First-principles data

HSE gives Sr6Cd2As2Te5 (R-3m) a computed band gap of 1.1 eV.